Simulation summary

| Crystal | Space group | System | Theory | Remark | Result |
|---|---|---|---|---|---|
| SiSbTe3 | R-3 | - | DFT (r2SCAN) | doubtful: it includes the strain energy of another functional's geometry | heat of formation -0.1 eV atom⁻¹ |
| PtSSe | C2/m | +2.4% (100) biaxial strain | rVV10 | - | calculated band-gap energy 0.3 eV |
| ordered Sr0.75Ca0.25Br2 | I4/mmm | ε_[001] = -1.5%, uniaxial | r2SCAN+rVV10 | - | atomic volume 32 Å^3/atom |
| B2 MgY | Pm-3m | - | PET-OMAD-S (machine-learned potential) | without LO-TO splitting | highest optical phonon frequency at Γ 223 cm^-1 |
| ordered HgSe0.75S0.25 | Amm2 | - | AM05 | - | atomic volume 29 Å^3/atom |
| lanthanum scandate | P21/m | - | DFT (PBEsol) | - | θD from the mean sound velocity 411.2 K |
| TaNiGa | F-43m | -1% (001) biaxial strain | optB88-vdW | - | atomic volume 16 Å^3/atom |
| stannite Cu2CdSiTe4 | - | +1% (001) biaxial strain | DFT (PBEsol) | - | total energy per atom referenced to zero strain 1.072 meV/atom; average in-plane stress (tensile positive) 0.625 GPa |